Simulation summary

A neutral Ti antisite on the Ni site in AlNiPdTi (F-43m, cubic) (32-atom cell, from the pure elements) was studied in r2SCAN meta-GGA, where its formation energy equals 0.72 eV.